Calculated properties

Formula, Space group, Functional, Result
B1 Ru2 Si2 Sr2, "C2/m, no. 12", r2SCAN meta-GGA, shear modulus 43.4 GPa; Young's modulus 107 GPa; Poisson ratio 0.23; density 5.16 g/cm³; hydrostatic bulk modulus 60.0 GPa; universal anisotropy index 1.0
Br6 F1 Li4 Mn1, "F-43m, no. 216", r²SCAN+U+rVV10, mean Bader basin volume (Li) 3.7 Å³; mean Bader basin volume (Mn) 10.8 Å³; mean Bader basin volume (Br) 39.2 Å³; mean Bader basin volume (F) 19.8 Å³
Ca8PtAg2, C2/m, r2SCAN meta-GGA, mean Bader basin volume (Ca) 19.7 Å³; mean Bader basin volume (Pt) 64.0 Å³; mean Bader basin volume (Ag) 59.2 Å³
Y4Fe3Al16, P4/mmm, r2SCAN meta-GGA, mean Bader basin volume (Y) 15.6 Å³; mean Bader basin volume (Fe) 27.9 Å³; mean Bader basin volume (Al) 16.4 Å³
Ge1 Nb9 Ni4, "I4/mcm, no. 140", r2SCAN meta-GGA, plasma frequency 2.06 eV; rms Fermi velocity 1.59 ×10⁵ m/s; resistivity times mean free path 20.9 ×10⁻¹⁶ Ω m²; lowest plasma frequency 1.59 eV; highest plasma frequency 2.77 eV; resistivity times mean free path along best axis 13.1 ×10⁻¹⁶ Ω m²
CsH, Pm-3m, r²SCAN + spin-orbit coupling, valence spin splitting 0.00 meV; valence spin splitting coefficient α 0.00 eV Å; conduction split off energy 0.041 eV; conduction spin splitting 0.00 meV; conduction spin splitting coefficient α 0.00 eV Å
Cu2 P3 Zr2, "C2/m, no. 12", r2SCAN meta-GGA, mean interband ε2 from 800 to 2500 nm 26
La1 Ni1 O6 Ra1 Ru1, "I-4, no. 82", r²SCAN+U, "electrons per atom (filled shells, La 5d) 1.1; band centre from the valence band top (filled shells, La 5d) -3.21 eV; electrons per atom (filled shells, La 4f) 0.2; band centre from the valence band top (filled shells, La 4f) -2.30 eV; electrons per atom (filled shells, Ni 3d) 8.2; band centre from the valence band top (filled shells, Ni 3d) -3.41 eV"
Na4NpO4, C2/m, r2SCAN meta-GGA, electron density of states mass 0.79 m_e; effective density of conduction states at 300 K 1.8e+19 per cm³; distance to the next conduction band of its spin 1.08 eV; hole density of states mass 26 m_e; effective density of valence states at 300 K 3.3e+21 per cm³; distance to the next valence band of its spin 0.00 eV
Ba(OH)Cl·4H2O, "P-1, no. 2", r²SCAN+rVV10 shifted to the HSE06 gap, onset of direct absorption at 1 per μm 6.61 eV; calculated onset above band gap 0.20 eV; onset of direct absorption at 10 per μm 7.21 eV; direct absorption at 589 nm 0.00 per μm; efficiency of an ideal solar cell 0.5 μm thick by direct absorption 0.0 %
Fe13 O15, "P-1, no. 2", r²SCAN+U, hole mass (at 12° from a) 28 m_e
H6 Na2 O6 Ti1, "R-3, no. 148", HSE06 hybrid DFT, calculated band gap 5.23 eV